First-principles data

According to r²SCAN, a Zn atom (bonded to 4 O; 3.79 Å from the defect) at an O vacancy (charge 0; the missing O was bonded to 1 Ga and 2 Zn; nearest metals Ga at 1.5 Å, Zn at 1.6 Å, Zn at 2.6 Å, Ga at 2.9 Å and Zn at 3.7 Å) in a-In–Ga–Zn–O with cation ratio In:Ga:Zn = 1:3:6 (remark: such values missed their lab check; a learned potential made the glass; includes a lasting rearrangement of the glass; the sign means little, as η is near 1) has a C_Q(⁶⁷Zn) of 38.8 MHz and an asymmetry parameter of the nuclear quadrupole interaction of 0.94.
According to HSE06-D3(BJ)//r²SCAN+rVV10, the reaction O-SiMe3* + H2O → O-H* + SiMe3(OH) (inhibitor's displacement; following O-H* + SiMe3(NMe2) → O-SiMe3* + HNMe2; the grafted Si is bonded to one O of the surface) on α-Al2O3(0001), hydroxylated, 15.3 bridging OH groups/nm² (1.37 nm² simulation cell) (remark: not checked against measurements; other bonds change too; the saddle covers only part of the step) has an activation energy from the adsorbed state of 2.06 eV, a TS energy vs. separated reactants of 1.43 eV and a reverse activation energy from the adsorbed products of 2.11 eV.
According to r²SCAN, Be migration by the interstitial mechanism in HfZrO4 (Pc) (an ordered alloy, path: the lowest for long-range travel along one line, charge +2) (remark: a rival form or path lies close; not checked against measurements) has an activation volume for migration (positive when the barrier increases with pressure) of -0.1 Å3, a biaxial strain sensitivity of the activation energy for migration, (001) plane, tension positive of 3 meV/% and a dE_m/dε (uniaxial stress ∥ [100], tensile ε > 0) of 11 meV/%.
According to PBE0-D3(BJ) on r²SCAN+rVV10 geometries, the reaction Ta-N + HF → Ta-F + H-N of one molecule with one Ta-N bond in amorphous Ta3N5 (at one 2.08 Å bond picked for a low transition state, with the attacked Ta bonded to 6 N, and the leaving N to 3 Ta at angles of 90° and 100° to the bond) (remark: a learned potential made the glass) has a computed E_LUMO − E_HOMO at Γ for the starting cell without the molecule of 3.08 eV.
At the RPBE//rev-vdW-DF2 level, the reaction Ir(acac)(CO)* → Ir(acac)* + CO* on Si-terminated IrSi(011) (axes b < a < c) (acac: acetylacetonate) (remark: the barrier may be far too high, as the path may not begin at the reactant's lowest pose) shows an activation energy (E_a) relative to the adsorbed reactant state of 1.22 eV.
According to LAK on r²SCAN geometries, an In atom (bonded to 6 O at 2.06 to 2.33 Å) in amorphous InGaZnO4 (cooled at 3 K/ps) (defect-free, quenched sample 4) (remark: such values missed their lab check, which had only other elements; a learned potential made the glass; the sign means little, as η is near 1) has a quadrupole coupling constant C_Q of ¹¹⁵In of -225 MHz.
According to r²SCAN, WN (Pm-3m) has a mean net Bader charge per W atom of 1.51 e and a mean net Bader charge per N atom of -1.51 e.
According to ωB97M-V/SMD//B3LYP-D4 with 12 explicit outer waters plus a DLPNO-CCSD(T) correction found without them, the aqueous equilibrium [VCl5(H2O)] + Cl⁻ ⇌ [VCl6]⁻ + H2O (remark: the same calculation in ωB97M-V/SMD missed its lab check; the method's mean absolute error on like measurements is 2.3 log units; a large T1 diagnostic; a species often fell apart among outer waters) has a base-10 logarithm of the binding constant K at 25 °C of -4.2.